Ge3Sn5 in Fmm2 was studied in hybrid DFT (HSE06), where its N(E) within ~0.4 eV of EF equals 0.045 states/eV per atom.
Within DFT-PBEsol, a neutral C interstitial in AuAgSb in F-43m (24-atom cell, from the pure elements) is found to have a formation energy of 5.3 eV.
The neutral H interstitial (H(i)) in La3Ti4O12 in Amm2 (38-atom cell) was studied in hybrid DFT (HSE06), where its N(E) within ~0.4 eV of EF equals 0.235 states/eV per atom.
the Mg3Y3IrPt2 (10-10) surface in P-62m (12.6 Å film) was studied in DFT-PBEsol, where its N(E) within ~0.2 eV of EF equals 0.671 states/eV per atom.
Al replacing Si (Al(Si)) in BaIr4Si4 in I4/m (1 in 12) was studied in DFT (r2SCAN), where its substitution energy equals 0.1 eV.
A sheet of Hf5SSe8Te in Cm (2 layers) was studied in HSE03, where its E_vac − E_CBM equals 4.9 eV.
Ca replacing Hg (Ca(Hg)) in zinc-blende mercury(II) selenide in F-43m (1 in 16) was studied in AM05, where its calculated E_LUMO − E_HOMO equals 0.000 eV.
A neutral In antisite on the Sc site (In(Sc)) (site 3 of 6) in YSc6InN8 in R3m (48-atom cell, from the pure elements) was studied in MACE-MPA-0 (machine-learned potential), where its formation energy equals 4.4 eV.
A thin film exposing the (101) face of Ca2ScPd3 (about 10 Å thick (on the ordered crystal's own axes), with Sr for the outermost Ca) was studied in DFT-PBEsol, where its N(E) within ~0.2 eV of EF equals 0.630 states/eV per atom.
Within optB88-vdW, Hf replacing Zr (Hf(Zr)) (site 1 of 2) in Zr3W3C5 in Cm (16.7% Hf) is found to have a N(E) within ~0.4 eV of EF of 0.374 states/eV per atom.
A neutral Hf-on-Zr antisite in HfZrO4 in I41md (48-atom cell) was studied in hybrid DFT (HSE06), where its calculated widest DOS gap near the Fermi level EF equals 5.984 eV and its calculated E_LUMO − E_HOMO equals 5.984 eV.
Within r2SCAN+SOC, Zr replacing Y (Zr(Y)) (next to 3 P and 3 Te) in Y8P3Te4Se in R-3m (1 in 16) (remark: doubtful: it includes the strain energy of another functional's geometry) is found to have a substitution energy of 1.2 eV.
Within DFT (r2SCAN), the (010) surface of MgZr3Pt2PdAl2 in Amm2 (6.2 Å film) is found to have a mean distance to the closest neighbouring atom of 2.670 angstrom, a distance between the top and bottom atomic planes of the slab of 4.745 angstrom and a minimum nearest-neighbour distance of 2.590 angstrom.
Nb3WS8 in R-3m was studied in PET-OMat-S (machine-learned potential) (remark: doubtful: it includes the strain energy of another functional's geometry), where its formation energy per atom equals -0.9 eV atom⁻¹.
the MoNiB2 (001) surface in Pnma (13.4 Å film) was studied in DFT (r2SCAN), where its specific surface energy equals 2.2 J/m2.
Sn replacing In (Sn(In)) in InPO4 (indium orthophosphate) in I4_1/amd (1 in 6) was studied in hybrid DFT (HSE06) (remark: doubtful: it includes the strain energy of another functional's geometry), where its substitution energy equals 2.1 eV.
ZrRu2SiGe in I4mm was studied in MACE-MPA-0 (machine-learned potential), where its G_VRH equals 47.97 GPa, its Hill-averaged Young's modulus equals 130.5 GPa, its frequency of the highest optical mode at Γ in the computed cell equals 376.5 cm^-1, its mixing energy relative to ZrRu2Si2 and ZrRu2Ge2 in the I4/mmm structure equals 4.438 meV atom⁻¹, its Poisson's ratio (Hill) equals 0.360 and its polycrystalline longitudinal sound velocity equals 5.256 km/s.
Within DFT (LDA), a neutral vacant Ga site (Vac(Ga)) (site 3 of 4) in YCu4Ga8 in C2/m (26-atom cell) is found to have a N(E) within ~0.4 eV of EF of 0.301 states/eV per atom.
Within DFT-PBEsol, Sr replacing Ba (Sr(Ba)) in BaPbSn2O6 in Pmm2 (1 in 4) is found to have a calculated widest DOS gap near the Fermi level EF of 1.461 eV and a calculated E_LUMO − E_HOMO of 1.461 eV.
Within HISS, the CrRh2Te4 (001) surface in C2/m (17.8 Å film) is found to have a work function of 5.1 eV.
Within DFT-PBEsol, a neutral Ag antisite on the Ir site (Ag(Ir)) in IrCo3Ag3Cu in P-4m2 (32-atom cell, from the pure elements) is found to have a formation energy of -0.7 eV.
Within r2SCAN+rVV10, the (001) surface of KCN in Pmmn (15.8 Å film) is found to have a calculated minimum direct energy gap of 5.356 eV.
the KZnP (11-20) surface in P6_3/mmc (10.1 Å film) was studied in DFT (r2SCAN), where its specific surface energy equals 0.6 J/m2.
Within hybrid DFT (HSE06), V4CoOs3 in Im-3m is found to have a magnetic moment per atom of 0.6 Bohr magnetons per atom.